First-principles data

When a nanosheet of 2H-tantalum disulfide (space group P6$_{3}$/mmc) (2 layers) is calculated with rev-vdW-DF2 (remark: doubtful: the average over energy may be far from the value at the Fermi level itself, and can even change the other way), the DOS within ~0.2 eV of E$_{F}$ is 0.791 states/eV per atom.
We ran HSE06 hybrid DFT on substitutional N on the O site (4-fold site) in rubidium lithium thorium oxide Rb$_{2}$Li$_{2}$ThO$_{4}$ (space group C2/m) (1 in 16) (remark: doubtful) and found that its calculated width of the largest electronic gap close to E$_{F}$ is 2.604 eV.
We ran r2SCAN meta-GGA on Ru substituting for In (next to 4 P) in In4NP3 (space group Amm2) (1 in 16) and found that its ΔE$_{sub}$ is 0.43 eV.
We ran r2SCAN meta-GGA on substitutional In on the Zn site in calcium zinc hafnium nitride CaZnHf$_{2}$N$_{4}$ (space group Cmcm) (1 in 4) and found that its calculated width of the largest electronic gap close to E$_{F}$ is 1.005 eV and its calculated E$_{LUMO}$ − E$_{HOMO}$ is 0.000 eV.
When the (11$\bar{2}$0) surface plane of titanium gallium carbide Ti$_{2}$GaC (space group R$\bar{3}$m) (7.6 Å film) is calculated with r2SCAN+SOC, the surface energy per unit area is 2.55 J/m2.
When ZrTiS2Se2 (space group P2/m) is calculated with rVV10, the compression modulus is 38 GPa.
We ran r2SCAN meta-GGA on the (101) surface plane of Hf$_{4}$NbZn$_{5}$ intermetallic (space group P4/mmm) (6.5 Å film) and found that its average nearest-neighbor distance is 2.788 Å, its film thickness (nucleus to nucleus) is 6.393 Å and its closest atom–atom distance is 2.746 Å.
We ran HISS on a nanosheet of SnGeS$_{2}$Se$_{2}$ (space group P2$_{1}$/m) (2 layers) and found that its E$_{vac}$ − E$_{VBM}$ is 6.67 eV.
When the (100) surface of Nb4Pt (space group Fmmm) (6.9 Å film) is calculated with WC, the DOS within ~0.2 eV of E$_{F}$ is 1.409 states/eV per atom.
When a neutral S monovacancy (2-fold site) in ThP$_{2}$S$_{6}$ (space group P4$_{2}$/m) (36-atom cell) is calculated with PBEsol0, the calculated width of the largest electronic gap close to E$_{F}$ is 3.802 eV and the calculated E$_{LUMO}$ − E$_{HOMO}$ is 3.802 eV.
We ran MACE-MPA-0+D3(BJ) (machine-learned potential) on substitutional Hf on the Y site in calcium yttrium oxide CaY$_{2}$O$_{4}$ (space group Cmcm) (1 in 8) and found that its ΔE$_{sub}$ is -0.06 eV.
We ran HSE06 hybrid DFT on substitutional Pb on the In site in titanium indium nitride Ti$_{3}$InN (space group C2/m) (1 in 6) (remark: doubtful: it includes the strain energy of another functional's geometry) and found that its ΔE$_{sub}$ is 0.31 eV.
When the (0001) surface plane of Mg$_{4}$Zn$_{3}$ intermetallic (space group P6$_{3}$/m) (11.5 Å film) is calculated with optPBE-vdW, the DOS within ~0.2 eV of E$_{F}$ is 0.416 states/eV per atom.
When a (100) surface slab of Ca$_{2}$Au$_{2}$Al intermetallic (about 15 Å thick (on the ordered crystal's own axes), with Cu for the outermost Au) is calculated with DFT (PBEsol), the average nearest-neighbor distance is 2.715 Å, the thickness between the outermost atoms is 12.68 Å and the nearest-neighbor distance between a substituted site and the rest of the film is 2.438 Å.
We ran Tersoff (force field) on the (010) surface of SiC (space group Amm2) (6.3 Å film) (remark: doubtful: the reference from which the result counts may be unsound) and found that its surface energy per unit area is 1.06 J/m2. In the lab, SiC (hexagonal, P63mc) shows a mean surface energy of 3 J/m².
We ran MS2 on a rhodium diarsenide(001) slab (space group P2$_{1}$/c) (5.6 Å film) and found that its work function is 4.79 eV.
We ran HSE06 hybrid DFT on HfTa2NbC4 (space group Pmm2) and found that its DOS within ~0.4 eV of E$_{F}$ is 0.272 states/eV per atom.
When the (001) surface plane of RhPt$_{2}$ intermetallic (space group I4$_{1}$/amd) (5.8 Å film) is calculated with PET-MAD-S 1.6 (machine-learned potential), the surface energy per unit area is 2.39 J/m2.
We ran r2SCAN meta-GGA on a neutral H interstitial in YScAs$_{2}$O$_{8}$ (space group I$\bar{4}$m2) (36-atom cell) and found that its calculated width of the largest electronic gap close to E$_{F}$ is 2.021 eV and its calculated E$_{LUMO}$ − E$_{HOMO}$ is 1.112 eV.
We ran DFT (PBEsol) on Cd substituting for Sb (5-fold site) in Ca2Rh4InSb3 (space group C222) (1 in 9) and found that its DOS within ~0.4 eV of E$_{F}$ is 0.561 states/eV per atom.
We ran HSE06 hybrid DFT on HgZnSSe (space group Cm) and found that its volume per atom is 24.5 A^3/atom.
We ran SOGGA on the (001) surface plane of barium iridium arsenide BaIrAs$_{2}$ (space group Cmcm) (4.5 Å film) and found that its DOS within ~0.2 eV of E$_{F}$ is 0.523 states/eV per atom.
We ran DD-r2SCANH on a neutral Cu interstitial in magnesium manganese chloride MgMn$_{2}$Cl$_{6}$ (space group C2/m) (36-atom cell) (remark: not the ground state) and found that its calculated width of the largest electronic gap close to E$_{F}$ is 4.045 eV, its calculated E$_{LUMO}$ − E$_{HOMO}$ is 1.519 eV, its net spin magnetization integrated over the cell is 39 Bohr magnetons and its maximum local spin moment is 4.648 Bohr magnetons.
We ran r2SCAN meta-GGA on Cu$_{6}$ZnGa intermetallic (space group P$\bar{6}$m2) and found that its DOS within ~0.4 eV of E$_{F}$ is 0.281 states/eV per atom.
When the (111) surface plane of Rh$_{3}$Sn intermetallic (space group Pm$\bar{3}$m) (6.8 Å film) is calculated with SCAN+rVV10, the DOS within ~0.2 eV of E$_{F}$ is 0.756 states/eV per atom.
We ran HISS on a GeSi$_{3}$(100) slab (space group Pmmn) (7.8 Å film, hydrogen-capped) and found that its calculated minimum vertical band gap is 2.163 eV.
We ran BLYP on the (100) surface plane of RuIr$_{2}$Co intermetallic (space group I4/mmm) (3.7 Å film) and found that its magnetization M is 0.49 μB per atom.
When a neutral Ge vacancy (site 4 of 7) in Ge7SSe2Te4 (space group Cm) (42-atom cell) is calculated with DD-RSH-CAM+SOC, the calculated width of the largest electronic gap close to E$_{F}$ is 0.396 eV and the calculated E$_{LUMO}$ − E$_{HOMO}$ is 0.000 eV.
When substitutional Cd on the Co site (site 1 of 2) in yttrium cobalt oxide YCo$_{3}$O$_{6}$ (space group C2/m) (1 in 9) is calculated with r2SCAN meta-GGA (remark: doubtful), the net spin magnetization integrated over the cell is 1 Bohr magnetons and the maximum local spin moment is 0.114 Bohr magnetons.
When the (10$\bar{1}$1) surface plane of molybdenum nitride Mo$_{3}$N$_{2}$ (space group R$\bar{3}$m) (7.3 Å film) is calculated with r2SCAN meta-GGA, the DOS within ~0.2 eV of E$_{F}$ is 0.505 states/eV per atom.
We ran MGGAC on the (10-10) surface of Zr3Ti3GeSi2 (space group P-62m) (18.2 Å film) and found that its calculated band gap E$_{g}$ is 0.00 eV.
We ran r2SCAN meta-GGA on the (100) surface plane of lanthanum palladium arsenide LaPd$_{7}$As$_{2}$ (space group I4/mmm) (4.1 Å film) and found that its work function is 3.94 eV.